Simulation summary

Task: estimate the r2SCAN+rVV10 result for Bi3Sc4 (I-43d).
Answer: magnetic moment per atom 0.43 μB/atom

Task: estimate the r2SCAN meta-GGA result for AlCr2S4 (Fd-3m).
Answer: magnetic moment per atom 0.97 μB/atom

Task: estimate the r2SCAN meta-GGA result for AuRhZr2 (P4/mmm).
Answer: magnetic moment per atom 0.00 μB/atom

Q: What does r2SCAN+U give for F5MgMn (P2_1/c)?
A: The magnetic moment per atom is 0.00 μB/atom.

Task: estimate the r2SCAN meta-GGA result for Ga3Gd2Zn (Cm).
Answer: magnetic moment per atom 2.54 μB/atom

Task: estimate the r2SCAN meta-GGA result for CrNiPd4 (C2/m).
Answer: magnetic moment per atom 0.23 μB/atom

Task: estimate the r2SCAN meta-GGA result for CaCoN3 (Pmma).
Answer: magnetic moment per atom 0.00 μB/atom

Task: estimate the r2SCAN+U result for Fe4O3F5 (P-1).
Answer: magnetic moment per atom 0.08 μB/atom

Task: estimate the r2SCAN meta-GGA result for Ca7Co4Sn13 (P4/m).
Answer: magnetic moment per atom 0.00 μB/atom

Task: estimate the r2SCAN+U result for Ba3MgU2O9 (P-3m1).
Answer: magnetic moment per atom 0.00 μB/atom

Task: estimate the r2SCAN+U result for Br8NpPbRb2 (P2/m).
Answer: magnetic moment per atom 0.25 μB/atom

Task: estimate the r2SCAN meta-GGA result for Hf27P16 (Immm).
Answer: magnetic moment per atom 0.02 μB/atom

Task: estimate the r2SCAN meta-GGA result for B2Mn5Mo2Si (P4/mbm).
Answer: magnetic moment per atom 0.00 μB/atom

Q: What does r2SCAN+U give for tokyoite (Ba2HMnO9V2)?
A: The magnetic moment per atom is 0.27 μB/atom.

Q: What does r2SCAN+U give for TlCdPuBr6 (P-31c)?
A: The magnetic moment per atom is 0.56 μB/atom.

Task: estimate the r2SCAN meta-GGA result for LaY2 (C2/m).
Answer: magnetic moment per atom 0.00 μB/atom

Q: What does r2SCAN meta-GGA give for La5SSn3 (P6_3/mcm)?
A: The magnetic moment per atom is 0.10 μB/atom.

Q: What does r2SCAN+rVV10 give for Tl2CaUSe4 (P2/m)?
A: The magnetic moment per atom is 0.25 μB/atom.

Task: estimate the r2SCAN meta-GGA result for Na3Ca2TeO6 (C2/m).
Answer: magnetic moment per atom 0.07 μB/atom

Task: estimate the r2SCAN+U result for HgMn3O7 (R-3).
Answer: magnetic moment per atom 0.82 μB/atom

Q: What does r2SCAN meta-GGA give for Zr3CrCo8 (R3m)?
A: The magnetic moment per atom is 1.12 μB/atom.

Q: What does r2SCAN meta-GGA give for Li2PuF6 (P-31m)?
A: The magnetic moment per atom is 0.44 μB/atom.

Q: What does r2SCAN+rVV10 give for AgCl6Ra2 (P2_1/c)?
A: The magnetic moment per atom is 0.11 μB/atom.

Q: What does r2SCAN meta-GGA give for CeGeNi (P6_3/mmc)?
A: The magnetic moment per atom is 0.00 μB/atom.